Calculations on a 4-atom copper cluster on the bare (110) surface of rutile TiO2 (most favorable adsorption geometry found, cluster unreacted with the surface) with DFT (PBEsol) (remark: the same calculation in r2SCAN+rVV10 missed its lab check; depends on the slab's thickness) yield a binding energy per atom against isolated adatoms (positive if bound) of 0.45 eV, an energy to detach one atom as an isolated adatom of 0.53 eV, an energy per atom relative to the bulk metal of 1.48 eV, a binding energy per atom against free atoms (positive if bound) of 2.60 eV and an energy to split into adsorbed clusters of 2 and 2 atoms of 0.60 eV.
With DFT (PBEsol), we obtain for a 2-atom In cluster on the bare AlN(10-10) surface (most favorable adsorption geometry found, cluster unreacted with the surface) (remark: the same calculation in r2SCAN+rVV10 missed its lab check) a binding energy per atom against isolated adatoms (positive if bound) of 0.23 eV, an energy to detach one atom as an isolated adatom of 0.46 eV and a binding energy per atom against free atoms (positive if bound) of 2.28 eV.
Calculations on cluster of 4 Al atoms on Ir(111) (most favorable adsorption geometry found, cluster unreacted with the surface) with r2SCAN+rVV10 (remark: this method missed its lab check) yield a binding energy per atom against isolated adatoms (positive if bound) of 0.15 eV, an energy to detach one atom as an isolated adatom of 0.11 eV, an energy per atom relative to the bulk metal of -1.18 eV, a binding energy per atom against free atoms (positive if bound) of 4.92 eV and an energy to split into adsorbed clusters of 2 and 2 atoms of 0.50 eV.
With DFT (PBEsol), we obtain for a 5-atom Rh cluster on W(110) (lowest form found, unreacted with the surface) (remark: the same calculation in r2SCAN+rVV10 missed its lab check) a binding energy per atom against isolated adatoms (positive if bound) of 0.20 eV, an energy to detach one atom as an isolated adatom of 0.31 eV, an energy per atom relative to the bulk metal of -0.61 eV, a binding energy per atom against free atoms (positive if bound) of 7.28 eV and an energy to split into adsorbed clusters of 3 and 2 atoms of 0.55 eV.
With r2SCAN+rVV10, we obtain for Sb_2 cluster on monolayer MoS2 (most favorable adsorption geometry found, cluster unreacted with the surface) (remark: this method missed its lab check) a binding energy per atom against isolated adatoms (positive if bound) of 1.31 eV, an energy to detach one atom as an isolated adatom of 2.62 eV and a binding energy per atom against free atoms (positive if bound) of 1.59 eV.
With r2SCAN+rVV10, we obtain for the Pd_5 cluster on α-Al2O3(0001) hydroxylated with 15.3 bridging OH per nm² (most favorable adsorption geometry found, cluster unreacted with the surface) (remark: this method missed its lab check) a binding energy per atom against isolated adatoms (positive if bound) of 1.14 eV, a binding energy per atom against free atoms (positive if bound) of 2.52 eV and an energy to split into adsorbed clusters of 3 and 2 atoms of 3.41 eV.
Calculations on Mo_6 cluster on monolayer MoSe2 (most favorable adsorption geometry found, cluster unreacted with the surface) with rev-vdW-DF2 (remark: the same calculation in r2SCAN+rVV10 missed its lab check; rests on an intact structure that is metastable against reacting with the surface) yield a binding energy per atom against isolated adatoms (positive if bound) of 3.03 eV, an energy to detach one atom as an isolated adatom of 4.21 eV, an energy per atom relative to the bulk metal of 2.60 eV, a binding energy per atom against free atoms (positive if bound) of 4.16 eV, an energy to split into adsorbed clusters of 4 and 2 atoms of 4.51 eV and an energy to split into adsorbed clusters of 3 and 3 atoms of 5.46 eV.
With rev-vdW-DF2, we obtain for a 3-atom Ru cluster on Si(111), with one H on each top Si atom (lowest form found, including any reaction with the surface) (remark: the same calculation in r2SCAN+rVV10 missed its lab check; it reacts with the surface, and a lower structure may well be missing) a binding energy per atom against isolated adatoms (positive if bound) of 1.17 eV, an energy per atom relative to the bulk metal of 1.41 eV and a binding energy per atom against free atoms (positive if bound) of 5.75 eV.